We ran r2SCAN+rVV10 on the Mg7Au2In(111) surface (P4/mmm) and found that its surface energy is 0.91 J/m2.